Crystal  Space group  Case  Method  Remark  Result
4H-SiC  P6$_{3}$mc, no. 186  $\mathrm{F_{i}}$–$\mathrm{C_{i}}$ complex  HSE  the host may rearrange around C_i–F_i(+3); the host may rearrange around C_i–F_i(+1)  trap level E$_{t}$ − E$_{v}$ (+3/+1) 0.66 eV; trap depth E$_{c}$ − E$_{t}$ (+3/+1) 2.48 eV
TiSnO4  Cmmm  (010) surface, ending in O over TiSnO2  r²SCAN  -  mean of the two principal surface stresses (tension positive) 1.0 N/m
ScAl$_{3}$N$_{4}$  Cm, no. 8  $\mathrm{V_{N}}$ defect, 2a (0.3, 0, 0.29)  r²SCAN with HSE06 band edges  further charges may be stable  zero-phonon transition energy for electron capture by the q = +2 defect 3.10 eV; lattice relaxation energy for electron capture by the +2 charge state 0.73 eV; mean phonon energy E$_{ph}$ for capture of an electron by the +2 charge state 61 meV; lower bound on the HR factor for electron capture at charge +2 11.9; classical electron capture barrier ΔE$_{b}$ (initial charge +2) 1.90 eV; peak photon energy emitted if electron capture by the +2 charge state is radiative 2.36 eV
YMnSi(001) surface  P4/nmm, no. 129  outermost layer Y, subsurface Si  r²SCAN  -  γ$_{surf}$ 1.1 J m⁻²
Mg2HgCdS4  I-42m  neutral Hg vacancy, Hg-rich  r²SCAN  -  E$_{form}$ 3.5 eV
β-BaB$_{4}$O$_{7}$(001) surface  -  outermost layer 4 O, subsurface BaB$_{4}$O$_{3}$, from the bulk band edges  r²SCAN  -  IP 7.0 eV
Ca$_{3}$AsCl$_{3}$  Pm$\bar{3}$m, no. 221  $\mathrm{Dy_{Ca}}$ defect, at the chemical potential limit most favorable to the defect  r²SCAN+rVV10 with HSE06 band edges  further charges may be stable  formation energy (E$_{F}$ = E$_{g}$/2) 0.33 eV
K$_{2}$Y$_{4}$Cu$_{4}$Se$_{9}$(001) surface  C2/m, no. 12  outermost layer KCu, subsurface Se, from the bulk band edges  HSE  -  conduction band minimum below the vacuum level 3.2 eV
NaZn$_{2}$(SO$_{3}$)$_{2}$(OH)·H$_{2}$O  P$\bar{1}$, no. 2  -  HSE  -  computed bandgap in the monolayer limit 5.56 eV
Sr$_{3}$In$_{2}$P$_{4}$(010) surface  Pnnm, no. 58  outermost layer Sr, subsurface P, from the bulk band edges  r²SCAN+rVV10  -  conduction band minimum below the vacuum level 2.0 eV
Zr$_{4}$NbC$_{4}$(110) surface  I4/m, no. 87  outermost layer half a plane of Nb, subsurface ZrC  r²SCAN  -  γ$_{surf}$ 2.5 J m⁻²
YAlC  Cmcm, no. 63  $\mathrm{V_{C}}^{×}$ defect, C-rich conditions  r²SCAN+rVV10  -  unrelaxed defect formation energy 1.84 eV
Sr$_{2}$Bi$_{2}$O$_{2}$Se$_{3}$  C2/m, no. 12  $\mathrm{O_{Se}}$ defect, Wyckoff position 4i (0.37, 0, 0.29)  HSE  further charges may be stable  trap level E$_{t}$ − E$_{v}$ (+2/0) 0.16 eV; trap depth E$_{c}$ − E$_{t}$ (+2/0) 1.53 eV; trap level E$_{t}$ − E$_{v}$ (0/−2) 1.33 eV; trap depth E$_{c}$ − E$_{t}$ (0/−2) 0.36 eV
Gd2Mo0.5Ti1.5O7  I41/a  random alloy  r²SCAN+U  -  mixing enthalpy 4.9 meV atom⁻¹; regular solution parameter Ω 0.142 eV per shared site; mass density 6.77 g/cm3; excess volume relative to Vegard's law 0.1 %
La$_{4}$SiO$_{8}$  Pnma, no. 62  $\mathrm{C_{O}}$ defect, Wyckoff 4c, x = 0.34, y = 0.25, z = 0.76, in the chemical potential limit that most favors the defect  r²SCAN with HSE06 band edges  further charges may be stable  formation energy (E$_{F}$ = E$_{g}$/2) 3.28 eV
AuAlTe2  P42/m  interstitial H  r²SCAN+rVV10 with HSE06 band edges  -  trap level E$_{t}$ − E$_{v}$ (+1/0) 1.16 eV; trap depth E$_{c}$ − E$_{t}$ (+1/0) 1.26 eV; trap level E$_{t}$ − E$_{v}$ (0/−1) 1.22 eV; trap depth E$_{c}$ − E$_{t}$ (0/−1) 1.21 eV